{"formula": "α-cristobalite SiO2(101) with 4.9 single silanols per nm²", "case": "band of the Si-O stretch of O bonded to Mo and Si (mixed with the Mo-O stretch of O bonded to Mo and Si; one mode per cell) at the reacting site after the step O-MoCl4* + H2O → O-MoCl3(OH)* + HCl (earlier: MoCl5 binds at O-H and loses Cl as HCl), 1.6 nm² cell", "xc": "r2SCAN+rVV10", "remark": "the product may have lower forms", "mean length of the stretching bonds [Å]": 1.665, "Cartesian force constant between the bond's two atoms (along the bond) [eV/Å²]": 14.9, "share of the named motion in the band [%]": 39}